Au2 Mg1 Sc3 (space group Pmc2<sub>1</sub>), magnesium-site indium, 1-in-4 replacement / HSE / D(E) averaged from about 0.4 eV below to about 0.4 eV above E<sub>F</sub>: 0.427 states/eV per atom
Mo1 Nb1 S8 W2 (space group Imm2), tungsten-site gallium, 1-in-4 replacement / r²SCAN+SOC / D(E) averaged from about 0.4 eV below to about 0.4 eV above E<sub>F</sub>: 0.455 states/eV per atom
ordered V<sub>7</sub>W<sub>0.5</sub>Mo<sub>0.5</sub> (space group Cmmm) / GGA-PBEsol / D(E) averaged from about 0.4 eV below to about 0.4 eV above E<sub>F</sub>: 1.429 states/eV per atom
antiperovskite Fe<sub>3</sub>ZnC, neutral zinc vacancy, supercell of 35 atoms / r²SCAN / D(E) averaged from about 0.4 eV below to about 0.4 eV above E<sub>F</sub>: 0.743 states/eV per atom / spin polarization around the Fermi energy: -54.30 % / largest single-site spin moment (m<sub>max</sub>): 2.467 μB
Se4 Ti5 (space group I4/m), titanium-site cadmium (7-fold site), 1-in-15 replacement / GGA-PBEsol / D(E) averaged from about 0.4 eV below to about 0.4 eV above E<sub>F</sub>: 0.718 states/eV per atom
B2 Ir5 Mg2 Zn1 (space group P4/mbm) / GGA-PBEsol (remark: doubtful) / D(E) averaged from about 0.4 eV below to about 0.4 eV above E<sub>F</sub>: 0.387 states/eV per atom
Cr1 Nb2 Pt9 (space group P4/mmm), neutral platinum vacancy (site 3 of 4), supercell of 24 atoms / r²SCAN / D(E) averaged from about 0.4 eV below to about 0.4 eV above E<sub>F</sub>: 0.491 states/eV per atom / spin polarization around the Fermi energy: 32.81 % / total spin moment per cell: 8.409 μB / largest single-site spin moment (m<sub>max</sub>): 3.700 μB
Ca2Pd6Ga (space group C2/m), In substituting for Pd (11-fold site), 1 in 24 / r²SCAN / D(E) averaged from about 0.4 eV below to about 0.4 eV above E<sub>F</sub>: 0.322 states/eV per atom
Au5 In2 Pd1 (space group Pbam) / HSEsol / D(E) averaged from about 0.4 eV below to about 0.4 eV above E<sub>F</sub>: 0.300 states/eV per atom
Al1 Ga5 Y1 (space group P4/mmm) / TASK / D(E) averaged from about 0.4 eV below to about 0.4 eV above E<sub>F</sub>: 0.326 states/eV per atom
C11b Cr<sub>2</sub>Al (space group I4/mmm), aluminum-site niobium, 1-in-9 replacement / LDA / D(E) averaged from about 0.4 eV below to about 0.4 eV above E<sub>F</sub>: 0.798 states/eV per atom
C1 Hf3 N2 (space group P4/mmm), neutral nitrogen vacancy (site 2 of 3), supercell of 48 atoms / r²SCAN / D(E) averaged from about 0.4 eV below to about 0.4 eV above E<sub>F</sub>: 0.243 states/eV per atom
Bi1 O12 Sc6 (space group R-3), neutral scandium vacancy, supercell of 38 atoms / r²SCAN (remark: doubtful: the cells may differ in a second way, such as a distortion that only some of them made, so their differences needn't come from the stated change) / D(E) averaged from about 0.4 eV below to about 0.4 eV above E<sub>F</sub>: 0.321 states/eV per atom
cubic niobium stannide, niobium-site yttrium, 1-in-24 replacement / BLYP / D(E) averaged from about 0.4 eV below to about 0.4 eV above E<sub>F</sub>: 1.158 states/eV per atom
cobalt monoboride (CoB) (space group I4<sub>1</sub>/amd), cobalt-site iron, 1-in-16 replacement / r²SCAN / D(E) averaged from about 0.4 eV below to about 0.4 eV above E<sub>F</sub>: 0.461 states/eV per atom / spin polarization around the Fermi energy: -35.03 % / largest single-site spin moment (m<sub>max</sub>): 1.694 μB
Cl1 Cs2 I5 Nb1 (space group I4mm), chlorine-site tellurium, 1-in-4 replacement / LDA / D(E) averaged from about 0.4 eV below to about 0.4 eV above E<sub>F</sub>: 0.681 states/eV per atom
Co2 Fe6 Ni3 Pd1 (space group P2/m) / HSEsol / D(E) averaged from about 0.4 eV below to about 0.4 eV above E<sub>F</sub>: 0.402 states/eV per atom / spin polarization around the Fermi energy: -50.74 % / largest single-site spin moment (m<sub>max</sub>): 3.278 μB
Cr2 S5 Te1 Ti1 (space group Cm) / rVV10 / D(E) averaged from about 0.4 eV below to about 0.4 eV above E<sub>F</sub>: 0.477 states/eV per atom / spin polarization around the Fermi energy: 57.24 % / largest single-site spin moment (m<sub>max</sub>): 2.354 μB / ΔE<sub>mix</sub> vs. C2/m TiCr<sub>2</sub>Te<sub>6</sub> and C2/m TiCr<sub>2</sub>S<sub>6</sub>: -24.09 meV per atom
Ga2Sn2Bi (space group I4/mmm), neutral Ga interstitial, 25-atom cell / GGA-PBEsol / D(E) averaged from about 0.4 eV below to about 0.4 eV above E<sub>F</sub>: 0.472 states/eV per atom
C3 Ge6 Si5 (space group Cm), carbon-site phosphorus (next to 4 Ge), 1-in-6 replacement / BEEF-vdW / D(E) averaged from about 0.4 eV below to about 0.4 eV above E<sub>F</sub>: 0.123 states/eV per atom
As1 Ga3 N2 (space group P3m1) / HSE / D(E) averaged from about 0.4 eV below to about 0.4 eV above E<sub>F</sub>: 0.060 states/eV per atom
Mg4 Pd2 Sr1 (space group P4<sub>2</sub>/mnm), palladium-site nickel, 1-in-8 replacement / r²SCAN / D(E) averaged from about 0.4 eV below to about 0.4 eV above E<sub>F</sub>: 0.411 states/eV per atom
iridium(IV) oxide (IrO<sub>2</sub>) (space group Pa-3), iridium-site selenium, 1-in-16 replacement / LDA / D(E) averaged from about 0.4 eV below to about 0.4 eV above E<sub>F</sub>: 0.573 states/eV per atom
Ba2SrRuO6 (space group I4/m), P substituting for O (6-fold site), 1 in 24 / HSE (remark: not the ground state) / D(E) averaged from about 0.4 eV below to about 0.4 eV above E<sub>F</sub>: 0.024 states/eV per atom / spin polarization around the Fermi energy: 76.91 % / total spin moment per cell: 7 μB / largest single-site spin moment (m<sub>max</sub>): 1.690 μB
Pt1 W1 (space group Amm2), neutral tungsten vacancy (next to 8 Pt and 4 W), supercell of 36 atoms / BEEF-vdW / D(E) averaged from about 0.4 eV below to about 0.4 eV above E<sub>F</sub>: 0.707 states/eV per atom
Mo3 Ta4 W4 (space group C2/m) / r²SCAN+rVV10 / D(E) averaged from about 0.4 eV below to about 0.4 eV above E<sub>F</sub>: 0.518 states/eV per atom
purple plague (gold dialuminide) (space group Fm-3m), aluminum-site antimony, 1-in-16 replacement / r²SCAN / D(E) averaged from about 0.4 eV below to about 0.4 eV above E<sub>F</sub>: 0.246 states/eV per atom
Ba1 La1 Te2 (space group R3m), neutral lanthanum antisite on the barium site, supercell of 28 atoms / GGA-PBEsol / D(E) averaged from about 0.4 eV below to about 0.4 eV above E<sub>F</sub>: 0.566 states/eV per atom
Al3 Cu2 (space group P-3m1), copper-site scandium, 1-in-18 replacement / GGA-PBEsol / D(E) averaged from about 0.4 eV below to about 0.4 eV above E<sub>F</sub>: 0.332 states/eV per atom
PtCoO2 (space group R-3m) / OFR2 (remark: doubtful) / D(E) averaged from about 0.4 eV below to about 0.4 eV above E<sub>F</sub>: 0.237 states/eV per atom
Hf4SSe4Te3 (space group P1), neutral Hf vacancy (next to 2 S and 4 Se), 24-atom cell / HSEsol (remark: doubtful: the cell, or its vacuum, may be too small for this result) / D(E) averaged from about 0.4 eV below to about 0.4 eV above E<sub>F</sub>: 0.256 states/eV per atom
ordered Hf<sub>0.25</sub>Ti<sub>0.75</sub>N (space group C2/m), titanium-site molybdenum (site 2 of 3), 1-in-18 replacement / HSE / D(E) averaged from about 0.4 eV below to about 0.4 eV above E<sub>F</sub>: 0.313 states/eV per atom